Compound	System	Functional	Remark	Result
the reaction Ti(CH3)Cl2* → TiCl2* + CH3* on Si/Ti-terminated Ti5Si3(0001)	-	optB88-vdW//rev-vdW-DF2	the same calculation in rev-vdW-DF2 missed its lab check; the program warned about an electronic state	ETS − EIS, with the adsorbed reactant as initial state 0.63 eV
bond-breaking step MoO2I2* → MoO2I* + I* on aluminum-precovered molybdenum (110), 14.3 Al nm⁻²	1.12 nm² cell	r2SCAN+rVV10//rev-vdW-DF2	the same calculation in rev-vdW-DF2 missed its lab check on clean surfaces' barriers; it may split as it lands	ETS − EIS, with the adsorbed reactant as initial state 0.51 eV
elementary step *Al(CH3CH(CH2)CH3)F → *Al(CH3CH(CH2)CH3) + *F on the Al termination of NiAl(100)	-	rev-vdW-DF2	this method missed its lab check	ETS − EIS, with the adsorbed reactant as initial state 0.38 eV
I loss from SiI2* to give SiI* and I* on the Si-terminated (10-12) facet of NbSi2 already carrying 15.6 Si adatoms per nm²	1.53 nm² cell	rev-vdW-DF2	this method missed its lab check on clean surfaces' barriers; the surface itself rearranges; the layer rearranges into a lower form than its reference; an adsorbed state may be short-lived; the layer has a lower arrangement that the search missed; the layer is metastable	ETS − EIS, with the adsorbed reactant as initial state 0.10 eV; activation energy of the reverse reaction from the separately adsorbed products 0.56 eV
reaction HF* → F* + H* on Al/Cu-terminated η2-CuAl(001) (axes b < c < a)	-	rev-vdW-DF2	this method missed its lab check	ETS − EIS, with the adsorbed reactant as initial state 0.07 eV; TS energy vs. gas-phase reactant -0.35 eV
reaction Al(CH3CH(CH2)CH3)2(iPr-amd)* → Al(CH3CH(CH2)CH3)(iPr-amd)* + CH3CH(CH2)CH3* on Al/Cu-terminated θ-CuAl2(101)	iPr-amd: N,N'-diisopropylacetamidinate	rev-vdW-DF2	this method missed its lab check	ETS − EIS, with the adsorbed reactant as initial state 0.49 eV; TS energy vs. gas-phase reactant -0.67 eV
the reaction SiH2OH* → SiHOH* + H* on Mo/Si-terminated tetragonal MoSi2(110)	-	r2SCAN+rVV10//rev-vdW-DF2	the same calculation in rev-vdW-DF2 missed its lab check	ETS − EIS, with the adsorbed reactant as initial state 0.87 eV
the reaction CH3CH2OH* → CH3CHOH* + H* on Rh(111) precovered with 1.3 hfac per nm²	1.57 nm² cell, hfac: hexafluoroacetylacetonate	optB88-vdW//rev-vdW-DF2	the same calculation in rev-vdW-DF2 missed its lab check on clean surfaces' barriers	ETS − EIS, with the adsorbed reactant as initial state 0.93 eV; activation energy of the reverse reaction from the separately adsorbed products 0.79 eV
surface reaction HfF3_ads → HfF2_ads + F_ads on HfN(100), Hf/N termination	-	RPBE//rev-vdW-DF2	-	ETS − EIS, with the adsorbed reactant as initial state 1.20 eV
the reaction Rh(CH2CHCH2)(CO)2* → Rh(CO)2* + CH2CHCH2* on Al/Rh-terminated RhAl(110) precovered with 2.0 CH2CHCH2 per nm²	1.01 nm² cell	r2SCAN+rVV10//rev-vdW-DF2	the same calculation in rev-vdW-DF2 missed its lab check on clean surfaces' barriers; the saddle has no imaginary mode on a rigid slab; the saddle is mainly another motion than the bond's breaking	ETS − EIS, with the adsorbed reactant as initial state 0.65 eV; TS energy vs. gas-phase reactant -2.59 eV; ΔETS relative to the clean surface (gas-phase reference for both) 0.23 eV
the reaction Ru(CH3)Cl(CO)3* → RuCl(CO)3* + CH3* on Al/Ru-terminated RuAl(110)	-	optB88-vdW//rev-vdW-DF2	the same calculation in rev-vdW-DF2 missed its lab check	ETS − EIS, with the adsorbed reactant as initial state 1.14 eV
HMe-amd* → Me-amd* + H* on the Co/Si-terminated CoSi2(110) surface	HMe-amd: N,N'-dimethylacetamidine, Me-amd: N,N'-dimethylacetamidinate	r2SCAN+rVV10//rev-vdW-DF2	the same calculation in rev-vdW-DF2 missed its lab check	ETS − EIS, with the adsorbed reactant as initial state 0.69 eV; TS energy vs. gas-phase reactant -1.43 eV
the reaction CH3CHCH2* → CH2CHCH2* + H* on Al-terminated Ni2Al3(10-11)	-	rev-vdW-DF2	this method missed its lab check	ETS − EIS, with the adsorbed reactant as initial state 1.02 eV; TS energy vs. gas-phase reactant -0.55 eV
the reaction Al(CH3CH(CH2)CH3)2(Cp)* → Al(CH3CH(CH2)CH3)(Cp)* + CH3CH(CH2)CH3* on Al/Ir-terminated IrAl(110)	-	r2SCAN+rVV10//rev-vdW-DF2	the same calculation in rev-vdW-DF2 missed its lab check; an adsorbate's ring lies on the surface, and has nearly left its metal	ETS − EIS, with the adsorbed reactant as initial state 0.41 eV
CHCHNH(ads) → CHCHN(ads) + H(ads) on NiSi(010) (Ni/Si termination, b < a < c)	-	r2SCAN+rVV10//rev-vdW-DF2	the same calculation in rev-vdW-DF2 missed its lab check	ETS − EIS, with the adsorbed reactant as initial state 1.23 eV
CHNH* → CNH* + H* step on Al-terminated D0₂₃-ZrAl3(110)	-	optB88-vdW//rev-vdW-DF2	the same calculation in rev-vdW-DF2 missed its lab check; a much lower path may exist	ETS − EIS, with the adsorbed reactant as initial state 1.44 eV
the reaction Ni(CH2CHCH2)2* → Ni(CH2CHCH2)(CH2CHCH)* + H* on Ni-terminated δ-Ni2Si(100) (axes b < a < c) precovered with 4.8 I per nm²	1.05 nm² cell	rev-vdW-DF2	this method missed its lab check on clean surfaces' barriers; close to its periodic image, so may depend on the cell's size	ETS − EIS, with the adsorbed reactant as initial state 0.92 eV
SiH3N(CH3)2* dissociation into SiH2N(CH3)2* and H* on Si-terminated TaSi2(10-12) with 15.7 preadsorbed F atoms per nm²	1.53 nm² cell	rev-vdW-DF2	this method missed its lab check on clean surfaces' barriers; the surface itself rearranges; the layer rearranges into a lower form than its reference; it may split as it lands; the layer has a lower arrangement that the search missed; the barrier may be too high, as the path starts above the reactants' lowest state; counts from the reactant's rearranged layer; the top may be too high, as its layer is in a higher form than the reactant's; the search may have missed a lower arrangement of the layer; may include a further rebuilding of the surface	ETS − EIS, with the adsorbed reactant as initial state 0.87 eV
the reaction N2H4* → 2 NH2* on Ir(211) precovered with 1.6 (Cp) per nm²	1.82 nm² cell	optB88-vdW//rev-vdW-DF2	the same calculation in rev-vdW-DF2 missed its lab check on clean surfaces' barriers	ETS − EIS, with the adsorbed reactant as initial state 0.16 eV; activation energy of the reverse reaction from the separately adsorbed products 2.68 eV
the reaction Ti(N(CH3)2)3(Cp)* → Ti(N(CH3)2)3* + (Cp)* on Si-terminated C54-TiSi2(111) precovered with 2.8 (Cp) per nm²	1.82 nm² cell	optB88-vdW//rev-vdW-DF2	the same calculation in rev-vdW-DF2 missed its lab check on clean surfaces' barriers	ETS − EIS, with the adsorbed reactant as initial state 2.57 eV; TS energy vs. gas-phase reactant 1.62 eV
reaction Ru(cymene)(chd)* → Ru(chd)* + cymene* on Ru(0001) precovered with 5.0 H per nm²	1.59 nm² cell, chd: 1,3-cyclohexadiene, cymene: p-cymene	r2SCAN+rVV10//rev-vdW-DF2	the same calculation in rev-vdW-DF2 missed its lab check on clean surfaces' barriers; the search may have missed a lower arrangement of the layer; DFT didn't follow the whole path	ETS − EIS, with the adsorbed reactant as initial state 1.07 eV
dissociation of adsorbed SiI2OCH3 to adsorbed CH3O and SiI2 on Si-terminated HfSi(210) (lattice constants b < c < a)	-	RPBE//rev-vdW-DF2	-	ETS − EIS, with the adsorbed reactant as initial state 0.56 eV
bond scission in Ta(CH3O)5(NH)* to give Ta(CH3O)4(NH)* and CH3O* on the N-terminated ε-TaN(10-11) slab	-	r2SCAN+rVV10//rev-vdW-DF2	the same calculation in rev-vdW-DF2 missed its lab check	ETS − EIS, with the adsorbed reactant as initial state 0.09 eV
dissociation of adsorbed CH4 into CH3* and H* on the Co/Si-terminated (100) surface of CoSi at a CH3 precoverage of 6.8 nm⁻²	1.17 nm² cell	rev-vdW-DF2	this method missed its lab check on clean surfaces' barriers	ETS − EIS, with the adsorbed reactant as initial state 1.05 eV; TS energy vs. gas-phase reactant 0.87 eV; ΔETS relative to the clean surface (gas-phase reference for both) 0.41 eV